- cristobalite-like GeSe₂ (space group I-42d, #122), Rh_{Ge} defect, with the pure elements as reservoirs: HSE06 (remark: a hybrid suits this metal reservoir poorly; not checked against measurements) formation energy with Fermi level in mid gap 1.10 eV, most stable charge with Fermi level in mid gap -1 e, formation energy with Fermi level at valence band top (charge +1) 0.94 eV, formation energy with Fermi level at valence band top (charge 0) 1.34 eV, formation energy with Fermi level at valence band top (charge -1) 2.33 eV, formation energy with Fermi level at valence band top (charge -3) 6.34 eV
- BiSbTe3 (space group P2/m), Mo on Bi's site, an ordered alloy, with the pure elements as reservoirs: r2SCAN+rVV10 with HSE06 band edges (remark: an unsure finite-size correction; not checked against measurements) formation energy with Fermi level in mid gap 0.79 eV, most stable charge with Fermi level in mid gap 0.00 e
- ordered In₀.₅Al₀.₅P (space group P-4m2, #115), Sn_{In} defect, with the pure elements as reservoirs: rev-vdW-DF2 with HSE06 band edges (remark: not checked against measurements) formation energy with Fermi level in mid gap 0.60 eV, most stable charge with Fermi level in mid gap 1 e
- tetragonal PbTiO3 (space group P4mm), Li on Ti's site, with the pure elements as reservoirs: HSE06 (remark: a hybrid suits this metal reservoir poorly; not checked against measurements) formation energy with Fermi level in mid gap 5.12 eV, most stable charge with Fermi level in mid gap -3 e, formation energy with Fermi level at valence band top (charge -3) 9.79 eV
- alpha-MoTe₂, Nᵢ defect, with the pure elements as reservoirs: rev-vdW-DF2 with HSE06 band edges (remark: a lower state may be missing; not checked against measurements) formation energy with Fermi level in mid gap 1.74 eV, most stable charge with Fermi level in mid gap 0.00 e
- rock-salt PbSe (space group Fm-3m), Cd on Pb's site, with the pure elements as reservoirs: rev-vdW-DF2 with HSE06 band edges (remark: not checked against measurements) formation energy with Fermi level in mid gap 0.22 eV, most stable charge with Fermi level in mid gap 0.00 e
- ordered Mg₀.₁₂₅Zn₀.₈₇₅Se (space group F-43m, #216), Ti_{Zn} defect, an ordered alloy, on the 4b site with 4 Se neighbours at a mean 2.47 Å, with the pure elements as reservoirs: HSE06 (remark: a hybrid suits this metal reservoir poorly; not checked against measurements) formation energy with Fermi level in mid gap -0.37 eV, most stable charge with Fermi level in mid gap 1 e, formation energy with Fermi level at valence band top (charge +2) -1.96 eV, formation energy with Fermi level at valence band top (charge +1) -1.61 eV, formation energy with Fermi level at valence band top (charge 0) -0.20 eV
- rutile MgF2 (space group P42/mnm), interstitial W, with the pure elements as reservoirs: HSE06 (remark: a lower state may be missing; a hybrid suits this metal reservoir poorly; not checked against measurements) formation energy with Fermi level in mid gap 6.95 eV, most stable charge with Fermi level in mid gap 3 e, formation energy with Fermi level at valence band top (charge +4) -9.70 eV, formation energy with Fermi level at valence band top (charge +3) -7.25 eV, formation energy with Fermi level at valence band top (charge +2) -1.21 eV, formation energy with Fermi level at valence band top (charge +1) 5.03 eV
- orthorhombic perovskite PbZrO₃ (space group Pbam, #55), Cr_{Zr} defect, with the pure elements as reservoirs: r2SCAN with HSE06 band edges (remark: not checked against measurements) formation energy with Fermi level in mid gap 4.56 eV, most stable charge with Fermi level in mid gap -1 e
- Ga3AlP4 (space group P-43m), Te on P's site, an ordered alloy, with the pure elements as reservoirs: rev-vdW-DF2 with HSE06 band edges (remark: not checked against measurements) formation energy with Fermi level in mid gap 0.98 eV, most stable charge with Fermi level in mid gap 1 e
- ferroelectric LiTaO₃, Ca_{Ta} defect, with the pure elements as reservoirs: rev-vdW-DF2 with HSE06 band edges (remark: not checked against measurements) formation energy with Fermi level in mid gap 4.36 eV, most stable charge with Fermi level in mid gap -3 e
- ZnInGaO₄ (space group R3m, #160), Coᵢ defect, with the pure elements as reservoirs: rev-vdW-DF2 with HSE06 band edges (remark: a lower state may be missing; not checked against measurements) formation energy with Fermi level in mid gap 1.53 eV, most stable charge with Fermi level in mid gap 2 e
- zincblende ZnTe, Ptᵢ defect, with the pure elements as reservoirs: rev-vdW-DF2 with HSE06 band edges (remark: a lower state may be missing; not checked against measurements) formation energy with Fermi level in mid gap 1.56 eV, most stable charge with Fermi level in mid gap 0.00 e
- tetragonal BaTiO3 (space group P4mm), Er on Ti's site, with the pure elements as reservoirs: r2SCAN with HSE06 band edges (remark: the perfect host is probably unstable at 0 K; the guest's 4f shell is frozen; not checked against measurements) formation energy with Fermi level in mid gap 1.01 eV, most stable charge with Fermi level in mid gap -1 e
- ordered Mg₀.₅Zn₀.₅O (space group Pmc2₁, #26), Pd_{Mg} defect, an ordered alloy, with the pure elements as reservoirs: r2SCAN with HSE06 band edges (remark: not checked against measurements) formation energy with Fermi level in mid gap 6.72 eV, most stable charge with Fermi level in mid gap 0.00 e
- ordered Mg₀.₂₅Zn₀.₇₅Se (space group P-43m, #215), Fe_{Zn} defect, an ordered alloy, with the pure elements as reservoirs: r2SCAN with HSE06 band edges (remark: not checked against measurements) formation energy with Fermi level in mid gap 1.16 eV, most stable charge with Fermi level in mid gap 0.00 e